{"formula": "Zr₃S₅Te", "sg": "P31m", "xc": "PET-MAD-S 1.6+D3(BJ) (machine-learned potential)", "shear modulus (VRH average) [GPa]": 18.49, "Young's modulus E in the Hill approximation [GPa]": 45.74, "elastic constant C11 [GPa]": 120.9, "elastic constant C12 [GPa]": 21.55, "elastic constant C13 [GPa]": 8.29, "elastic constant C33 [GPa]": 22.85}
{"formula": "WRu₅Al₄", "sg": "P4/mmm", "xc": "MACE-MPA-0 (machine-learned potential)", "shear modulus (VRH average) [GPa]": 117.9, "Young's modulus E in the Hill approximation [GPa]": 300.0, "elastic constant C11 [GPa]": 361.2, "elastic constant C12 [GPa]": 111.9, "elastic constant C13 [GPa]": 170.0, "elastic constant C33 [GPa]": 353.6}
{"formula": "AlGaNb₂O₈", "sg": "P1̄", "xc": "MACE-MPA-0 (machine-learned potential)", "shear modulus (VRH average) [GPa]": 67.66, "Young's modulus E in the Hill approximation [GPa]": 180.7, "largest normal-mode wavenumber at the simulation cell's Brillouin-zone center [cm-1]": 783.4, "Poisson's ratio (Voigt–Reuss–Hill average)": 0.336, "vL (polycrystal) [km/s]": 7.208, "transverse elastic wave velocity in the polycrystal [km/s]": 3.585}
{"formula": "Hf₅ZrC₃O₂", "sg": "P1", "xc": "MACE-MPA-0 (machine-learned potential)", "shear modulus (VRH average) [GPa]": 105.5, "Young's modulus E in the Hill approximation [GPa]": 269.6, "largest normal-mode wavenumber at the simulation cell's Brillouin-zone center [cm-1]": 517.8, "energy relative to the composition-weighted average of Zr₆C₃O₂ and Hf₆C₃O₂ in their C2/m forms [meV/atom]": -0.357, "Poisson's ratio (Voigt–Reuss–Hill average)": 0.278, "vL (polycrystal) [km/s]": 5.361}
{"formula": "Cs₂BaCdAs₂", "sg": "P4̄m2", "xc": "r²SCAN", "shear modulus (VRH average) [GPa]": 6.75, "Young's modulus E in the Hill approximation [GPa]": 18.31, "elastic constant C11 [GPa]": 33.89, "elastic constant C12 [GPa]": 20.56, "elastic constant C13 [GPa]": 12.83, "elastic constant C33 [GPa]": 31.56}
{"formula": "MnFe2Pt8", "sg": "C2/m", "xc": "MACE-MPA-0 (machine-learned potential)", "shear modulus (VRH average) [GPa]": 81.77, "Young's modulus E in the Hill approximation [GPa]": 218.2, "Poisson's ratio (Voigt–Reuss–Hill average)": 0.334, "vL (polycrystal) [km/s]": 4.343, "transverse elastic wave velocity in the polycrystal [km/s]": 2.167, "Debye temperature from elastic constants [K]": 293.7}
{"formula": "Tl₂PdClBr₃", "sg": "Amm2", "xc": "PET-OMat-S (machine-learned potential)", "shear modulus (VRH average) [GPa]": 5.52, "Young's modulus E in the Hill approximation [GPa]": 14.32, "Poisson's ratio (Voigt–Reuss–Hill average)": 0.297, "vL (polycrystal) [km/s]": 1.908, "transverse elastic wave velocity in the polycrystal [km/s]": 1.025, "Debye temperature from elastic constants [K]": 103.5}
{"formula": "Ca₂Ir₂Ni", "sg": "Immm", "xc": "PET-OMat-S (machine-learned potential)", "shear modulus (VRH average) [GPa]": 39.41, "Young's modulus E in the Hill approximation [GPa]": 104.1, "Poisson's ratio (Voigt–Reuss–Hill average)": 0.321, "vL (polycrystal) [km/s]": 4.165, "transverse elastic wave velocity in the polycrystal [km/s]": 2.140, "Debye temperature from elastic constants [K]": 262.0}
{"formula": "Al5GaN5P", "sg": "R3", "xc": "PET-OMat-S+D3(BJ) (machine-learned potential)", "shear modulus (VRH average) [GPa]": 93.07, "Young's modulus E in the Hill approximation [GPa]": 234.9, "elastic constant C11 [GPa]": 301.4, "elastic constant C12 [GPa]": 115.8, "elastic constant C13 [GPa]": 81.42, "elastic constant C33 [GPa]": 319.7}
{"formula": "Zr₄Au₄AlGa₃", "sg": "P4̄3m", "xc": "PBEsol", "shear modulus (VRH average) [GPa]": 53.81, "Young's modulus E in the Hill approximation [GPa]": 141.8, "elastic constant C11 [GPa]": 183.0, "elastic constant C12 [GPa]": 103.3, "elastic constant C44 [GPa]": 65.80, "Poisson's ratio (Voigt–Reuss–Hill average)": 0.318}
{"formula": "Ru₂Co₂NiAl₅", "sg": "R3̄m", "xc": "SevenNet-l3i5 (machine-learned potential)", "shear modulus (VRH average) [GPa]": 69.17, "Young's modulus E in the Hill approximation [GPa]": 185.8, "elastic constant C11 [GPa]": 291.4, "elastic constant C12 [GPa]": 145.4, "elastic constant C13 [GPa]": 152.1, "elastic constant C33 [GPa]": 291.3}
{"formula": "Sc₂Ni₃Si", "sg": "P6₃/mmc", "xc": "PET-OMat-S (machine-learned potential)", "shear modulus (VRH average) [GPa]": 78.45, "Young's modulus E in the Hill approximation [GPa]": 198.4, "elastic constant C11 [GPa]": 265.9, "elastic constant C12 [GPa]": 70.06, "elastic constant C13 [GPa]": 78.12, "elastic constant C33 [GPa]": 278.9}